formula	symmetry	method	result
Pt3RuNb4	Pmmm	r²SCAN	formation enthalpy -0.60 eV per atom
C4H6Cl4Cu4N4	P21/c	r2SCAN+rVV10	⟨q_Bader⟩(Cu) 0.75 e; ⟨q_Bader⟩(C) 0.55 e; ⟨q_Bader⟩(N) -0.76 e; ⟨q_Bader⟩(H) 0.07 e; ⟨q_Bader⟩(Cl) -0.64 e